Computed values

r2SCAN run on a-InGaZnO4 obtained at a quenching rate of 270 K ps⁻¹, O atom (bonded to 1 Ga and 2 Zn; to 1 In, 1 Ga and 1 Zn without the defect; 1.55 Å from the defect) at interstitial H (charge -1; as a hydroxyl; nearest metals Ga at 2.5 Å, Zn at 2.6 Å, Zn at 2.7 Å, In at 2.7 Å and Zn at 2.8 Å) (remark: not checked against measurements; a learned potential made the glass; it may ionize in a larger cell; metals trap two of the electrons, and in HSE06 such forms are almost never as stable as charge +1; includes a lasting rearrangement of the glass; without the cell's charged background, about 0.2 eV higher per unit of positive charge; with the core hole its sign may differ) finished: initial-state O 1s binding-energy shift (relative to its element's mean in the defect-free film) = -0.45 eV, initial-state O 1s binding-energy shift (relative to the same atom without the defect) = 0.07 eV
r2SCAN run on a-InGaZnO (In:Ga:Zn = 4:2:3), O atom (bonded to 4 In; 2.44 Å from the defect) at an O vacancy holding two H (charge +2; as one H on metal and a hydroxyl; the missing O was bonded to 3 In; nearest metals In at 2.1 Å, In at 2.5 Å, Zn at 2.8 Å, In at 2.9 Å and Zn at 3.4 Å) (remark: not checked against measurements; a learned potential made the glass; without the cell's charged background, about 0.2 eV higher per unit of positive charge; with the core hole its sign may differ) finished: initial-state O 1s binding-energy shift (relative to its element's mean in the defect-free film) = -0.02 eV, initial-state O 1s binding-energy shift (relative to the same atom without the defect) = 0.70 eV
r2SCAN run on a-InGaZnO (In:Ga:Zn = 3:1:2), O atom (bonded to 2 In and 1 Zn; 3.08 Å from the defect) at interstitial H (charge -1; as H on metal; nearest metals In at 1.7 Å, Ga at 1.9 Å, Zn at 2.9 Å, Ga at 3.0 Å and Ga at 3.2 Å) (remark: not checked against measurements; a learned potential made the glass; usually not the lowest form at this charge; without the cell's charged background, about 0.2 eV higher per unit of positive charge; with the core hole its sign may differ) finished: initial-state O 1s binding-energy shift (relative to its element's mean in the defect-free film) = -0.74 eV, initial-state O 1s binding-energy shift (relative to the same atom without the defect) = -0.19 eV